| formula | space group | functional | electron effective mass m* [m0] |
|---|---|---|---|
| Na2MoSe4 (sodium molybdenum selenide) | I-42m | r2SCAN | 0.58 |
| Ca2NbN3 | P-1 | r2SCAN | 0.45 |
| Ge3Te2Se | P3m1 | r²SCAN+D4 | 0.20 |
| Sr3P4 | Fdd2 | r2SCAN | 0.82 |
| BePdS2 (beryllium palladium sulfide) | P42/mmc | r2SCAN | 0.28 |
| 2H-CdI2 | - | r²SCAN+rVV10 | 0.53 |
| SrCuScTe3 (strontium copper scandium telluride) | Cmcm | r²SCAN+rVV10 | 0.64 |
| SeS2 | P-3m1 | r2SCAN | 0.17 |
| ZnSiAs2 | Pna21 | r2SCAN | 0.35 |
| TlOBr | C2/m | r²SCAN+rVV10 | 0.19 |
| OsSbS | P21/c | r2SCAN | 1.41 |
| stannite Cu2ZnSiTe4 | I-42m | r²SCAN+rVV10 | 0.23 |